aqueous reaction of HF with B(OH)$_{2}$-OSi(OH)$_{3}$ (a model cluster for borosilicate glass) that breaks the B–O bond, no extra explicit waters, [etchant] = 1 mol/L, by an associative mechanism | LC-ωPBE-D3(BJ)/SMD//B3LYP-D4 (remark: this method missed its lab check; the change with temperature is unreliable) | log10 of the Eyring rate per bond in s⁻¹ (80 °C, 1 mol/L of etchant) -2.7